Simulation summary

DFT-PBEsol gives a (101) surface slab of Al1 Ta2 (about 10 Å thick, with gallium in place of the outermost aluminum) a mean nearest-neighbour (NN) spacing of 2.638 Å, a vertical height h between the lowest and highest atoms of 8.400 Å and a distance from a substituted site to the nearest host atom in the film of 2.627 Å.

DFT (LDA) gives Al1 Bi1 O6 Sr2(100) (space group I4/m, No. 87) (11.1 Å thick film) an electron affinity of 5.7 eV.

PBE0-1/3 gives Ag2AlAsS4 (space group P1) a calculated largest gap near EF of 3.554 eV and a calculated HOMO-LUMO gap of 3.554 eV.

r²SCAN+SOC gives Ge1 P2 Pb1 Pt10 (space group I4/mmm, No. 139) a calculated bandgap of 0.0 eV.

TM gives Cu3 In1 (space group P63/mmc, No. 194) a density of states within about 0.4 eV of the Fermi energy of 0.313 states/eV per atom.

HISS predicts that the (100) surface of PtIn5 (space group I4/mcm) (10.5 Å film) (remark: doubtful: it includes the strain energy of another functional's geometry) has a surface energy γ of 0.6 J m-2.

r²SCAN+D3(BJ) gives Ta substituting for Hf in HfTiTe4 (space group P2/m) (1 in 4) a substitution energy E_sub of 1.8 eV.

DFT (r2SCAN) predicts that Co2 Si3 Ti3 (space group Cmcm, No. 63) has a density of states within about 0.4 eV of the Fermi energy of 0.732 states/eV per atom.